HfO₂ in the tetragonal P42/nmc phase with 3.12% silicon and 3.12% titanium substitution on the cation sublattice, stress-free, one quasi-random Hf30SiTiO64 cell by DFT-LDA (remark: not checked against measurements; the tetragonal cell is distorted, and is tetragonal only on average) → shortest edge length of the pseudo-cubic unit cell 4.999 Å, intermediate pseudocubic lattice parameter 5.001 Å, max(a_pc, b_pc, c_pc) 5.117 Å
HfO₂ (amorphous, 6.7 surface OH per nm²), C atom (bonded to 3 H and C; one of 2 alike) of intact adsorbed AlMe2(OiPr), coverage 0.84 per nm² by r2SCAN+rVV10 (remark: one small patch, and a learned potential made the glass) → d_C-H 1.09 Å, d(C–C) 1.52 Å, vertical distance above the highest heavy atom of the adsorbate-free surface -0.5 Å
the gas-phase reaction Rh(hfac)(CO)2 + H2 → RhH(CO)2 + Hhfac, hfac: hexafluoroacetylacetonato by transition-state theory on ωB97M(2)//PBE0-D3(BJ) (remark: not checked against measurements; the saddle lies below the separated products; oxidative addition wasn't searched) → decadic logarithm of the rate per molecule (s⁻¹) at T = 200 °C with 100 Pa of the co-reactant -7.9, decadic logarithm of the rate per molecule (s⁻¹) at T = 300 °C with 100 Pa of the co-reactant -5.6, decadic logarithm of the rate per molecule (s⁻¹) at T = 400 °C with 100 Pa of the co-reactant -4.1
AlN, layered hexagonal, buckling suppressed by constraint, La dopant on 8.33% of cation sites, clamped to the wurtzite phase's (0001) plane at 0% biaxial strain, one quasi-random Al44La4N48 cell by HSE06 on r2SCAN+rVV10 geometries (remark: this method missed its lab check) → computed band gap E_g (counting any defect levels) 3.72 eV